First-principles data

* TiN (100) (bare starting surface, added fluorine coverage 8.4 nm⁻²), recoil ejection of F from the surface, PKA: outermost F with 1 F–Ti bond to the surface, E_PKA = 6.553 eV, direction: outward normal, cell: 0.71 nm², temperature: 0 K, one trajectory: r²SCAN molecular dynamics sphere-integrated magnetic moment on the F after 6.92 fs 0.00 μB, sphere-integrated magnetic moment on the F after 15.3 fs 0.00 μB, sphere-integrated magnetic moment on the F after 24.01 fs 0.00 μB, sphere-integrated magnetic moment on the F after 36.91 fs 0.36 μB, sphere-integrated magnetic moment on the F after 52.22 fs 0.43 μB
* Si0.5Ge0.5(100)-(2×1), with one H on each dimer atom, then modified (added HF: 1.6 per nm²), recoil ejection of F from the surface, kick along the outward normal to the F atom, which has 1 F-Si bond to the surface and lies 0.23 Å below the highest atom, 1.22 nm² cell at 0 K, one trajectory after a recoil of 7.8 eV: r²SCAN molecular dynamics sphere-integrated magnetic moment on the F after 6.25 fs 0.00 μB, sphere-integrated magnetic moment on the F after 13.4 fs 0.00 μB, sphere-integrated magnetic moment on the F after 20.38 fs 0.00 μB, sphere-integrated magnetic moment on the F after 30.88 fs 0.00 μB, sphere-integrated magnetic moment on the F after 42.88 fs 0.41 μB, sphere-integrated magnetic moment on the F after 56.38 fs 0.46 μB
* F-substituted Si(100)-(2×1):OH,H (2.5 F/nm² replacing OH, originally one OH and one H per dimer with every OH on the same side of the row), recoil ejection of F from the surface, outward normal impulse on the fluorine atom, bound to 1 surface silicon atom and recessed 0.60 Å from the highest atom, recoil energy 6.895 eV, one trajectory in a 1.18 nm² cell at 0 K: r²SCAN molecular dynamics sphere-integrated magnetic moment on the F after 6.72 fs 0.00 μB, sphere-integrated magnetic moment on the F after 14.71 fs 0.00 μB, sphere-integrated magnetic moment on the F after 23.71 fs 0.00 μB, sphere-integrated magnetic moment on the F after 34.21 fs 0.42 μB, sphere-integrated magnetic moment on the F after 47.71 fs 0.49 μB, sphere-integrated magnetic moment on the F after 62.71 fs 0.52 μB